Calculated properties

compound  case  functional  remark  result
non-crystalline In-Zn oxide of metal composition In:Zn = 1:5  O atom (bonded to 1 In and 3 Zn; 2.97 Å from the defect) at an O vacancy holding one H (charge +1; as H on metal; the missing O was bonded to 2 In and 2 Zn; nearest metals Zn at 2.0 Å, Zn at 2.0 Å, In at 2.2 Å, In at 2.9 Å and Zn at 3.2 Å)  LAK on r2SCAN geometries  such values missed their lab check; a learned potential made the glass  ¹⁷O NMR quadrupolar coupling parameter C_Q -3.10 MHz
amorphous InGaZnO4 (cooled at 3 K/ps)  O atom (bonded to 2 In and 2 Zn; 3.51 Å from the defect) at an O vacancy (charge 0; the missing O was bonded to 1 In, 1 Ga and 1 Zn; nearest metals Zn at 1.5 Å, In at 1.6 Å, Ga at 2.6 Å, Ga at 3.3 Å and In at 3.7 Å)  LAK on r2SCAN geometries  such values missed their lab check; a learned potential made the glass  ¹⁷O NMR quadrupolar coupling parameter C_Q 2.99 MHz
amorphous InGaZnO_x (In/Ga/Zn molar ratio 1/4/1)  O atom (bonded to 1 In and 2 Ga; 3.85 Å from the defect) at an O vacancy (charge +2; the missing O was bonded to 2 Ga and 1 Zn; nearest metals Ga at 2.3 Å, Zn at 2.4 Å, Ga at 2.6 Å, Ga at 3.5 Å and Ga at 3.6 Å)  LAK on r2SCAN geometries  such values missed their lab check; a learned potential made the glass  ¹⁷O NMR quadrupolar coupling parameter C_Q 5.69 MHz
amorphous In-Zn oxide (In:Zn = 2:1)  O atom (bonded to 3 In and 1 Zn; 2.67 Å from the defect) at interstitial H (charge -1; as H on metal; nearest metals In at 1.8 Å, Zn at 2.2 Å, Zn at 2.5 Å, In at 2.7 Å and In at 3.0 Å)  r²SCAN  such values missed their lab check; a learned potential made the glass; usually not the lowest form at this charge; includes a lasting rearrangement of the glass  ¹⁷O NMR quadrupolar coupling parameter C_Q 2.58 MHz; quadrupolar asymmetry parameter η_Q 0.44
non-crystalline Ga-Zn oxide of metal composition Ga:Zn = 5:1  O atom (bonded to 3 Ga; 3.18 Å from the defect) at interstitial H (charge -1; as a hydroxyl; nearest metals Ga at 2.4 Å, Ga at 2.5 Å, Ga at 2.8 Å, Ga at 3.0 Å and Ga at 3.2 Å)  HSE06 on r2SCAN geometries  such values missed their lab check; a learned potential made the glass; metals trap two of the electrons; includes a lasting rearrangement of the glass  ¹⁷O NMR quadrupolar coupling parameter C_Q 5.63 MHz
non-crystalline In-Ga oxide of metal composition In:Ga = 1:5  O atom (bonded to 1 In and 2 Ga; 3.30 Å from the defect) at an O vacancy with two H 3.9 and 4.1 Å away (charge 0; as two H on metals; the missing O was bonded to 3 Ga; the metals nearest to the vacant site are Ga at 2.1 Å, Ga at 2.1 Å, Ga at 2.8 Å, Ga at 2.9 Å and Ga at 2.9 Å)  r²SCAN  such values missed their lab check; a learned potential made the glass; includes a lasting rearrangement of the glass  ¹⁷O NMR quadrupolar coupling parameter C_Q 5.09 MHz; quadrupolar asymmetry parameter η_Q 0.52
amorphous In-Ga oxide (In:Ga = 1:1)  O atom (bonded to 2 In and 2 Ga; 3.30 Å from the defect) at interstitial H (charge +1; as a hydroxyl; nearest metals Ga at 2.3 Å, Ga at 2.5 Å, In at 2.7 Å, In at 2.8 Å and Ga at 3.3 Å)  LAK on r2SCAN geometries  such values missed their lab check; a learned potential made the glass; includes a lasting rearrangement of the glass  ¹⁷O NMR quadrupolar coupling parameter C_Q 2.68 MHz
amorphous In-Ga-Zn oxide (In:Ga:Zn = 2:3:1)  O atom (bonded to 2 In and 2 Ga at 1.87 to 2.40 Å), defect-free, quenched sample 3  r2SCAN with semicore states  such values missed their lab check; a learned potential made the glass; the sign means little, as η is near 1  ¹⁷O NMR quadrupolar coupling parameter C_Q 2.38 MHz